- WIr2Pt (Ama2): r2SCAN meta-GGA occupation n_5d per W atom 4.8, normalized first moment of the occupied W 5d projected density of states about E<sub>F</sub> -4.11 eV, occupation n_5d per Ir atom 7.9, normalized first moment of the occupied Ir 5d projected density of states about E<sub>F</sub> -4.09 eV, occupation n_5d per Pt atom 8.8, normalized first moment of the occupied Pt 5d projected density of states about E<sub>F</sub> -4.77 eV
- ScHf<sub>4</sub>C<sub>3</sub>N<sub>2</sub> (R-3m, #166): r2SCAN meta-GGA occupation n_3d per Sc atom 1.4, normalized first moment of the occupied Sc 3d projected density of states about E<sub>F</sub> -4.20 eV, occupation n_5d per Hf atom 2.6, normalized first moment of the occupied Hf 5d projected density of states about E<sub>F</sub> -4.13 eV, occupation n_2p per C atom 3.4, normalized first moment of the occupied C 2p projected density of states about E<sub>F</sub> -3.38 eV
- CaMnTi(PO<sub>4</sub>)<sub>3</sub> (Cc, #9): r²SCAN+U occupation n_3d per Mn atom 4.8, DOS-weighted average of E − E<sub>VBM</sub> over occupied Mn 3d states -3.89 eV, occupation n_3d per Ti atom 1.9, DOS-weighted average of E − E<sub>VBM</sub> over occupied Ti 3d states -5.10 eV, occupation n_3p per P atom 1.0, DOS-weighted average of E − E<sub>VBM</sub> over occupied P 3p states -6.20 eV
- La<sub>4</sub>CoZn<sub>3</sub> (P4/mmm, #123): r2SCAN meta-GGA occupation n_3d per Zn atom 9.9, normalized first moment of the occupied Zn 3d projected density of states about E<sub>F</sub> -7.18 eV
- LaCo<sub>2</sub>GaC (Cmcm, #63): r2SCAN meta-GGA occupation n_5d per La atom 2.2, occupation n_4f per La atom 0.2, normalized first moment of the occupied La 4f projected density of states about E<sub>F</sub> -2.10 eV, occupation n_3d per Co atom 7.7, normalized first moment of the occupied Co 3d projected density of states about E<sub>F</sub> -2.20 eV, occupation n_4s per Ga atom 1.3
- BaMnP<sub>2</sub>O<sub>7</sub> (P-1, #2): r²SCAN+U occupation n_2p per O atom 5.1, DOS-weighted average of E − E<sub>VBM</sub> over occupied O 2p states -3.83 eV
- TlBr<sub>4</sub> (C2/m, #12): r²SCAN+rVV10 occupation n_6s per Tl atom 1.1, DOS-weighted average of E − E<sub>VBM</sub> over occupied Tl 6s states -5.87 eV, occupation n_6p per Tl atom 1.4, occupation n_4p per Br atom 5.2, DOS-weighted average of E − E<sub>VBM</sub> over occupied Br 4p states -1.71 eV
- C<sub>6</sub>H<sub>4</sub>Cu<sub>2</sub>N<sub>4</sub>S<sub>2</sub> (P2<sub>1</sub>/c, #14): r²SCAN+rVV10 occupation n_1s per H atom 0.6, DOS-weighted average of E − E<sub>VBM</sub> over occupied H 1s states -7.59 eV, occupation n_3p per S atom 4.4, DOS-weighted average of E − E<sub>VBM</sub> over occupied S 3p states -4.34 eV
- Ca<sub>3</sub>BiRu<sub>4</sub>O<sub>14</sub> (R-3m, #166): r2SCAN meta-GGA occupation n_6s per Bi atom 1.6, DOS-weighted average of E − E<sub>VBM</sub> over occupied Bi 6s states -9.04 eV, occupation n_6p per Bi atom 1.3, DOS-weighted average of E − E<sub>VBM</sub> over occupied Bi 6p states -4.38 eV, occupation n_4d per Ru atom 5.7, DOS-weighted average of E − E<sub>VBM</sub> over occupied Ru 4d states -4.21 eV
- NaSnP (P63mc): r²SCAN+rVV10 occupation n_5s per Sn atom 1.6, DOS-weighted average of E − E<sub>VBM</sub> over occupied Sn 5s states -6.70 eV, occupation n_5p per Sn atom 2.4, occupation n_3p per P atom 3.9, DOS-weighted average of E − E<sub>VBM</sub> over occupied P 3p states -2.79 eV
- RbTl<sub>2</sub>RhBr<sub>6</sub> (P2<sub>1</sub>/c, #14): r²SCAN+rVV10 occupation n_4p per Rb atom 6.0, DOS-weighted average of E − E<sub>VBM</sub> over occupied Rb 4p states -10.25 eV, occupation n_6s per Tl atom 1.9, DOS-weighted average of E − E<sub>VBM</sub> over occupied Tl 6s states -3.82 eV, occupation n_6p per Tl atom 0.9, occupation n_4d per Rh atom 7.8
- WGeAs (C2/m): r2SCAN meta-GGA occupation n_5d per W atom 5.1, normalized first moment of the occupied W 5d projected density of states about E<sub>F</sub> -2.65 eV, occupation n_4s per Ge atom 1.4, normalized first moment of the occupied Ge 4s projected density of states about E<sub>F</sub> -8.55 eV, occupation n_4p per Ge atom 2.7, normalized first moment of the occupied Ge 4p projected density of states about E<sub>F</sub> -3.31 eV
- TiNi<sub>15</sub>Zn<sub>4</sub> (P4/mmm, #123): r2SCAN meta-GGA occupation n_3d per Ti atom 3.0, normalized first moment of the occupied Ti 3d projected density of states about E<sub>F</sub> -2.71 eV, occupation n_3d per Ni atom 8.9, normalized first moment of the occupied Ni 3d projected density of states about E<sub>F</sub> -1.93 eV, occupation n_3d per Zn atom 10, normalized first moment of the occupied Zn 3d projected density of states about E<sub>F</sub> -7.25 eV
- LaPd<sub>6</sub>Au (P4/mmm, #123): r2SCAN meta-GGA occupation n_5d per Au atom 9.7, normalized first moment of the occupied Au 5d projected density of states about E<sub>F</sub> -3.92 eV
- BaAuIn<sub>5</sub> (P4/mmm, #123): r2SCAN meta-GGA occupation n_5p per Ba atom 5.9, normalized first moment of the occupied Ba 5p projected density of states about E<sub>F</sub> -13.56 eV, occupation n_5d per Au atom 9.5, normalized first moment of the occupied Au 5d projected density of states about E<sub>F</sub> -5.25 eV, occupation n_5s per In atom 1.4, normalized first moment of the occupied In 5s projected density of states about E<sub>F</sub> -5.07 eV
- Cu<sub>2</sub>AsO<sub>5</sub> (Cmcm, #63): r2SCAN meta-GGA occupation n_2p per O atom 5.0, DOS-weighted average of E − E<sub>VBM</sub> over occupied O 2p states -3.71 eV
- ordered In<sub>4.5</sub>Ga<sub>0.5</sub>Bi (P4/mmm, #123): r2SCAN meta-GGA occupation n_4p per Ga atom 1.7, normalized first moment of the occupied Ga 4p projected density of states about E<sub>F</sub> -3.49 eV, occupation n_6s per Bi atom 1.8, normalized first moment of the occupied Bi 6s projected density of states about E<sub>F</sub> -10.62 eV, occupation n_6p per Bi atom 3.0, normalized first moment of the occupied Bi 6p projected density of states about E<sub>F</sub> -2.80 eV
- Sr2MnNi3As4 (P-4m2): r2SCAN meta-GGA occupation n_3d per Mn atom 5.6, normalized first moment of the occupied Mn 3d projected density of states about E<sub>F</sub> -3.30 eV, occupation n_3d per Ni atom 8.9, normalized first moment of the occupied Ni 3d projected density of states about E<sub>F</sub> -1.81 eV, occupation n_4s per As atom 1.7, normalized first moment of the occupied As 4s projected density of states about E<sub>F</sub> -11.44 eV
- C11H11N3O (P-1): r²SCAN+rVV10 occupation n_2p per N atom 3.5, DOS-weighted average of E − E<sub>VBM</sub> over occupied N 2p states -4.30 eV
- C<sub>6</sub>H<sub>24</sub>Br<sub>2</sub>N<sub>4</sub>O<sub>2</sub> (P2<sub>1</sub>/c, #14): r²SCAN+rVV10 occupation n_2p per C atom 2.9, DOS-weighted average of E − E<sub>VBM</sub> over occupied C 2p states -5.14 eV, occupation n_1s per H atom 0.6, DOS-weighted average of E − E<sub>VBM</sub> over occupied H 1s states -5.86 eV, occupation n_2p per O atom 5.0, DOS-weighted average of E − E<sub>VBM</sub> over occupied O 2p states -3.83 eV
- MnTiSe<sub>3</sub> (C2/m, #12): r2SCAN meta-GGA occupation n_3d per Mn atom 5.3, DOS-weighted average of E − E<sub>VBM</sub> over occupied Mn 3d states -3.38 eV, occupation n_3d per Ti atom 2.6, DOS-weighted average of E − E<sub>VBM</sub> over occupied Ti 3d states -3.11 eV, occupation n_4p per Se atom 4.7, DOS-weighted average of E − E<sub>VBM</sub> over occupied Se 4p states -3.18 eV
- C15H14Br2O4 (P-1): r²SCAN+rVV10 occupation n_2p per C atom 2.7, DOS-weighted average of E − E<sub>VBM</sub> over occupied C 2p states -5.45 eV, occupation n_1s per H atom 0.7, DOS-weighted average of E − E<sub>VBM</sub> over occupied H 1s states -5.43 eV, occupation n_2p per O atom 4.4, DOS-weighted average of E − E<sub>VBM</sub> over occupied O 2p states -4.40 eV
- Cs<sub>2</sub>LiCaBr<sub>5</sub> (Cmc2<sub>1</sub>, #36): r²SCAN+rVV10 occupation n_5p per Cs atom 6.0, DOS-weighted average of E − E<sub>VBM</sub> over occupied Cs 5p states -6.39 eV, occupation n_4p per Br atom 5.8, DOS-weighted average of E − E<sub>VBM</sub> over occupied Br 4p states -1.05 eV
- TiNi<sub>5</sub>Al<sub>2</sub> (I4/mmm, #139): r2SCAN meta-GGA occupation n_3d per Ti atom 2.9, normalized first moment of the occupied Ti 3d projected density of states about E<sub>F</sub> -2.76 eV, occupation n_3d per Ni atom 8.9, normalized first moment of the occupied Ni 3d projected density of states about E<sub>F</sub> -2.34 eV, occupation n_3p per Al atom 2.5, normalized first moment of the occupied Al 3p projected density of states about E<sub>F</sub> -4.64 eV